Calculated properties

Within WC, ScTaAg8 [P4/m] is found to have a heat of formation of 0.02 eV per atom. Cd2SnSiP4 [I-4] was studied in DFT (LDA) (remark: doubtful: it includes the strain energy of another functional's geometry), where its heat of formation equals -0.14 eV per atom. Within DFT-r2SCAN, Hf2ZrNbN4 [P-6m2] is found to have a heat of formation of -1.70 eV per atom. Within SCAN, YB2C2 [P4/mbm] is found to have a heat of formation of -0.58 eV per atom.